First-principles data

We ran r2SCAN+rVV10//rev-vdW-DF2 on the reaction AlH(CH3)2* → AlH(CH3)* + CH3* on Al/Sc-terminated Al3Sc(111) precovered with 8.6 CH3 per nm² (1.16 nm² cell) (remark: this method puts whole depositions too far uphill; the layer rearranges into a higher form than its reference, and a lower one may exist) and found that its surface reaction energy ΔE, each adsorbate in its own cell is 0.98 eV.